Crystal	System	Theory	Remark	Result
reaction NiCpN* → Ni(Cp)* + N* on Al-terminated Ni2Al3(10-11)	-	r²SCAN+rVV10//rev-vdW-DF2	this method puts whole depositions too far uphill	energy change of the surface reaction, each species adsorbed on its own -2.06 eV
TiO2 in non-crystalline form	reaction Ti-O + HCl → Ti-Cl + H-O of one molecule with one Ti-O bond, for cleavage of one 2.08 Å bond chosen for its low transition- and final-state energies, with attack on Ti bound to 5 O and the leaving O bridging 2 Ti at 143°	PBE0-D3(BJ) on r²SCAN+rVV10 geometries	the same calculation in r2SCAN+rVV10 missed its lab check on reaction energies; a learned potential made the glass; other bonds change too; the search is unsure in glasses with a metal; the molecule falls apart with no barrier; the attacked bond doesn't fully break	ΔE_rxn (vs. free molecule + empty glass, negative = favourable) -0.60 eV